hydroxylated monoclinic ZrO2(-111), with 4.5 bridging OH per nm², reaction HfCpCl3 → Hf(C5H5)Cl2* + Cl* (HfCpCl3 = trichloro(cyclopentadienyl)hafnium), 1.33 nm² cell, gas at 10 Pa
functional: transition-state theory on rev-vdW-DF2//r²SCAN+rVV10
remark: this method missed its lab check on sticking probabilities
log10 of the reverse rate constant in s⁻¹ (250 °C): 3.7

a-SiO2 with a surface OH coverage of 4.1 per nm², reaction [C2H3O2]* + HfCl4 → Cl* + [C2H3O2]HfCl3 at a full inhibitor layer of acetic acid (bound by AcOH + OH* → C2H3O2* + H2O; 3.4 per nm²), surface cell area 1.45 nm²
functional: optB88-vdW//r²SCAN+rVV10
remark: not checked against measurements; an unconfirmed saddle; one patch of a glass that a learned potential made; the slab has a lower form
transition-state energy (relative to the separated reactants): -0.10 eV
activation barrier (from the adsorbed state): 1.27 eV

reaction Ir(CH2CHCHCH2)Cp(g) + 5/4 NH3(g) → Ir(s) + 3/4 CpH(g) + CH2CHCHCH2(g) + 5/4 HCN(g) + 3/2 H2(g)
functional: r²SCAN+rVV10//rev-vdW-DF2
remark: this method missed its lab check, putting depositions too far uphill
electronic reaction energy: 2.25 eV
reaction free energy with each gas at 1 bar (200 °C): 0.15 eV
reaction free energy with each gas at 1 bar (300 °C): -0.21 eV
reaction free energy with each gas at 1 bar (400 °C): -0.56 eV

isolated neutral S–Lu atom pair, for the lowest-energy unrestricted determinant found
functional: scalar-relativistic CCSD(T)
remark: less sure, as one determinant describes the pair poorly; unlike r2SCAN's
net number of unpaired spins (1.1 Å apart): 1

clean β-Si3N4(0001) surface, surface Si atom (bonded to H and 3 N; 0.2 Å below the adsorbate-free surface's top heavy atom) beside reacted EtSH (split into C2H5S (on N and Si) and H (on Si)), at a coverage of 0.67/nm²
functional: r²SCAN ΔSCF on r²SCAN+rVV10 geometries
remark: its lab check passed, but had no case like this; the surface is metastable, as it has a lower form; other products may be lower
core-level Si 2p3/2 binding energy (from the vacuum level of the adsorbate-free surface, calibrated to one measured line): 107.31 eV
core-level Si 2p3/2 binding-energy shift (relative to the substrate's own line): 0.50 eV
initial-state part of the Si 2p3/2 shift (relative to the substrate's own line): 0.40 eV
final-state (screening) part of the Si 2p3/2 shift (relative to the substrate's own line): 0.10 eV

amorphous gallium zinc oxide with an atomic Ga:Zn ratio of 1:2, O atom (bonded to 1 Ga and 3 Zn at 1.88 to 2.06 Å), pristine, quenched model 2
functional: LAK on r²SCAN geometries
remark: such values missed their lab check; a learned potential made the glass; the sign means little, as η is near 1
quadrupole coupling C_Q of ¹⁷O: -2.36 MHz

gaseous WF3Cl, name: chlorotrifluorotungsten
functional: r²SCAN-D4//ωB97X-D3(BJ)
remark: a ground state's spin is unsure
electronic energy of the triplet relative to the singlet: 0.19 eV

isolated neutral Br–Nb atom pair, lowest state found, E(AB) − E(A) − E(B)
functional: scalar-relativistic MP2
remark: not checked against measurements
interaction energy (0.4 Å apart): 4206.7 eV
interaction energy (0.45 Å apart): 3059.8 eV
interaction energy (0.5 Å apart): 2223.6 eV
interaction energy (0.6 Å apart): 1183.0 eV
interaction energy (0.7 Å apart): 686.8 eV
interaction energy (0.8 Å apart): 427.3 eV

adsorbed WO2F on W(110)
functional: RPBE//rev-vdW-DF2
remark: the same calculation in rev-vdW-DF2 missed its lab check on binding energies
harmonic free energy of adsorption at 10 Pa (200 °C): -2.44 eV
harmonic free energy of adsorption at 10 Pa (300 °C): -2.14 eV
harmonic free energy of adsorption at 10 Pa (400 °C): -1.85 eV

underdense amorphous InGaZnO4 of density 4.75 g/cm³, Ga atom (neighbours O at 1.82, 1.86, 1.87 and 1.89 Å; nearest metal In at 2.96 Å; 2.83 Å from the defect) at interstitial H (charge +1; as a hydroxyl; nearest metals In at 2.6 Å, In at 2.6 Å, Ga at 2.8 Å, Zn at 3.4 Å and In at 3.5 Å)
functional: DFT-r2SCAN
remark: not checked against measurements; a learned potential made the glass; without the cell's charged background, about 0.2 eV higher per unit of positive charge; with the core hole its sign may differ
initial-state Ga 1s binding-energy shift (relative to its element's mean in the defect-free film): 0.20 eV
initial-state Ga 1s binding-energy shift (relative to the same atom without the defect): 0.22 eV

Cu (111), bare, HfCl4 adsorbed on a full inhibitor layer of 1,2,4-triazole (bound by triazole → C2H2N3* + ½ H2; 5.4 per nm²), 1.48 nm² supercell, gas pressure 10 Pa
functional: transition-state theory on rev-vdW-DF2//r²SCAN+rVV10
remark: not checked against measurements; with estimated vibrations
log10 of the equilibrium fractional coverage by the intact molecule, ignoring reactions (250 °C): 0.0

a-SiN:H with 20 at.% H (Si44N62H26 model), one CH4 molecule, at rest in the lowest-energy site of one cell, centered 3.08 Å from the nearest atom of the pristine glass, shortest H–H contact 2.53 Å
functional: r²SCAN+rVV10
remark: the glass is a bond-switching model
harmonic wavenumber of the guest with the glass held still (7th highest mode): 1310 cm-1
harmonic wavenumber of the guest with the glass held still (8th highest mode): 1300 cm-1
harmonic wavenumber of the guest with the glass held still (9th highest mode): 1300 cm-1
harmonic wavenumber of the guest with the glass held still (10th highest mode): 160 cm-1
harmonic wavenumber of the guest with the glass held still (11th highest mode): 120 cm-1
harmonic wavenumber of the guest with the glass held still (12th highest mode): 110 cm-1

B-Ta2O5 (space group C2/c), C incorporated on the O sublattice (C_O), Wyckoff position 8f, coordinated by 2 Ta at 1.92 Å on average
functional: r²SCAN with HSE06 band edges
remark: such peaks were too low in GaN
emission peak if radiative (hole capture at charge +2): 1.68 eV

tetragonal (P42/nmc) HfO2 with La on 3.12% of the cation sites, Gd on 3.12% of the cation sites and compensating vacancies on 1.56% of the O sites, stress-free, one quasi-random Hf30LaGdO63 cell
functional: r²SCAN+rVV10
remark: the tetragonal cell is distorted, and is tetragonal only on average
effective coordination number of O: 3.4
mean bond length of O: 2.141 Å

one Co atom on free-standing pristine monolayer 1H-WSe2, at 2% biaxial tension
functional: r²SCAN+rVV10
remark: not checked against measurements; a trap on the path costs more to leave
barrier to pass through the sheet from where it lands: 0.66 eV

one Ta atom filling a single W vacancy 5.1 Å beneath the Si-terminated (112) facet of tetragonal-phase WSi2
functional: RPBE on rescaled rev-vdW-DF2 geometries
remark: the same calculation in rev-vdW-DF2 missed its lab check on pure metals
substitution energy (Ta taken from solid Ta, W returned to solid W): -0.06 eV

freestanding rutile-type GeO2 (P42/mnm) nanosheet with (100) faces and a thickness of 8 cation layers, adsorbate-free
functional: one-shot HSE06 on r²SCAN+rVV10 orbitals and geometries
remark: not checked against measurements; the k-mesh can miss a band edge
ionisation energy (mean of both faces): 9.61 eV
electron affinity (mean of both faces): 5.72 eV
theoretical band gap (counting any surface states): 3.89 eV

gas-phase dissociation ZnCl(StBu)⁺ → ZnCl⁺ + StBu
functional: ωB97M-V//ωB97X-D3(BJ)
remark: not checked against measurements
dissociation energy at 0 K: 3.46 eV

aqueous [Ni(C2H6O2)(H2O)4]²⁺, octahedral, triplet, ligand bound by 2 alcohol OH, protonated at coordinated alcohol O ×2; ligand, in any protonation state: ethylene glycol
functional: B3LYP-D4/C-PCM with no outer waters
shortest bond length from Ni to the ligand's alcohol OH: 2.091 Å
longest bond length from Ni to the ligand's alcohol OH: 2.098 Å
shortest bond length from Ni to water: 2.073 Å
longest bond length from Ni to water: 2.083 Å

polar orthorhombic ZrO2 whose cation sites are 6.25% La and 3.12% Ti, with 1.56% of the O sites vacant to compensate, zero stress, single Zr29La2TiO63 SQS, homogeneous polarization switching via Pbcm, O ions crossing the cation planes
functional: HSE06 on r²SCAN+rVV10 geometries
theoretical band gap (at the transition state): 4.55 eV

the gas-phase dissociative electron attachment e⁻ + InMe2(NH2) → InMe(NH2)⁻ + CH3
functional: r²SCAN-D4//ωB97X-D3(BJ)
remark: not checked against measurements; a structure keeps a stray imaginary mode
thermochemical threshold energy at 0 K: 1.03 eV

amorphous InGaZnO_x (In/Ga/Zn molar ratio 1/3/6), 12 O atoms (those within 4 Å of the defect) at an O vacancy (charge 0; the missing O was bonded to 2 In, 1 Ga and 1 Zn; nearest metals Zn at 1.8 Å, In at 1.8 Å, Ga at 2.3 Å, In at 2.6 Å and Zn at 3.3 Å)
functional: DFT-r2SCAN
remark: not checked against measurements; a learned potential made the glass; it may ionize in a larger cell
mean initial-state O 1s binding-energy shift (relative to the same atoms without the defect): 0.09 eV

hydroxylated (-111) surface of monoclinic HfO2 with 2.3 terminal and 2.3 bridging OH groups per nm², C atom (in C8H11O2Si; bonded to 2 C and Si) of the adsorbed product of the step O-H* + SiPh(OMe)3 → O-SiPh(OMe)2* + MeOH, at a coverage of 0.76/nm²
functional: PBEsol ΔSCF on r²SCAN+rVV10 geometries
remark: its lab check passed, but had no case like this; the product may have lower forms
core-level C 1s binding energy (from the vacuum level of the adsorbate-free surface, calibrated to one measured line): 288.86 eV

Si(100)-(2×1):H with one H per dimer atom, reaction SiH3(NSi2H6) → SiH3* + NSi2H6* (opening one of the surface's Si-Si bonds), 1.18 nm² supercell, gas pressure 10 Pa
functional: transition-state theory on optB88-vdW//r²SCAN+rVV10
remark: r2SCAN+rVV10 missed its lab check on sticking probabilities; the product can fall back, so it assumes a further step that takes 1 s; with estimated vibrations
log10 of the net rate per site in s⁻¹, ignoring competing reactions (150 °C): -17.7
log10 of the net rate per site in s⁻¹, ignoring competing reactions (250 °C): -14.7
log10 of the net rate per site in s⁻¹, ignoring competing reactions (350 °C): -13.2
log10 of the net rate per site in s⁻¹, ignoring competing reactions (450 °C): -13.3

P at the Σ19 (116)[1-10] symmetric tilt grain boundary in bcc Mo, substituting for Mo, 1.63 solute atoms per nm²
functional: r²SCAN + Landauer transport
remark: this method missed its lab check on pure metals' clean boundaries; may not be converged
specific resistance added to the clean boundary's: 0.053 fΩ m²
specific resistance: 0.903 fΩ m²
mean electron reflection probability: 52.7 %
Landauer conductance per area: 0.5834 ×10¹⁵ S/m²

β-PbLi
functional: RPBE + Boltzmann transport with electron-phonon scattering
remark: the same calculation in r2SCAN missed its lab check; the lattice has imaginary phonons at 295 K in one or more functionals; the phonons aren't converged
phonon-limited resistivity at 295 K: 15.3 μΩ cm
electron mean free path at 295 K, as ρλ over the phonon-limited resistivity: 5.85 nm

gas-phase reaction CoCp(CO)2 + Si(CH3)(OSiH3)3 → Co(CH3)(CO)2 + Si(OSiH3)3(cyclo[CHCHCHCHCH]), second reactant: a molecular model of a methyl; surface modeled: a low-k organosilicate
functional: r²SCAN-D4//ωB97X-D3(BJ)
remark: not checked against measurements
reaction enthalpy at 298 K: 259.5 kJ/mol

near-interface O vacancy in HfO2/Si(001), 1.0 Å into the amorphous HfO2 from interface 2, the lower (001) face of Si against HfO2, at a site bonded to 1 Hf + 1 Si
functional: DFT-HSE06
remark: one site in one model; shallow levels aren't counted
stable charge with the Fermi level at the VBM of Si: 1 e
stable charge with the Fermi level at the CBM of Si: 0.00 e

gas-phase reaction AlMeCl2 + NH3 → AlCl2(NH2) + CH4
functional: ωB97M(2)//PBE0-D3(BJ)
remark: not checked against measurements; the barrier from the reactants' complex may be much higher
activation enthalpy at 298 K (one step, from separated reactants): 19.3 kJ/mol

4H-SiC(0001), with one OH on each top Si atom, surface C atom (bonded to O and 3 Si; 2.2 Å below the adsorbate-free surface's top heavy atom) beside reacted F2 (split into F (on Si) and HF (with H from the slab, with no bond to the surface)), coverage 1.02 per nm²
functional: r²SCAN ΔSCF on r²SCAN+rVV10 geometries
remark: an idealized termination; other products may be lower
core-level C 1s binding energy (from the vacuum level of the adsorbate-free surface, calibrated to one measured line): 289.05 eV
core-level C 1s binding-energy shift (relative to the substrate's own line): 1.40 eV
initial-state part of the C 1s shift (relative to the substrate's own line): 1.06 eV
final-state (screening) part of the C 1s shift (relative to the substrate's own line): 0.34 eV

gaseous Rh(CO)(NH3)⁺, triplet, cation of: ammine(carbonyl)rhodium
functional: ωB97X-D3(BJ)
remark: a ground state's spin is unsure
Rh-C distance: 1.972 Å
Rh-N distance: 2.160 Å
C-Rh-N angle: 180 degrees

[TaO(OH)3(H2O)2](aq) + C7H5NO4 ⇌ [Ta(C7H3NO4)(OH)3(H2O)](aq) + 2 H2O, ligand, in any protonation state: dipicolinate
functional: r²SCAN-D4/SMD//B3LYP-D4 with no outer waters
remark: not checked against measurements, and ωB97M-V/SMD's mean absolute error on binding constants is 8.1 log units
log10 of the equilibrium constant at 25 °C: 15.2